DFT results

Within r2SCAN meta-GGA, interstitial H at the Σ5 (310)[001] symmetric tilt grain boundary in L12 Al3Sc (most stable site, one solute atom per 1.06 nm²) is found to have a r$_{min}$(H–Al) measured from the solute of 1.89 Å, a r$_{min}$(H–Sc) measured from the solute of 2.03 Å, a q$_{Bader}$ of the H solute of -0.89 e and a V$_{Voronoi}$ of the H solute of 10.9 Å^3.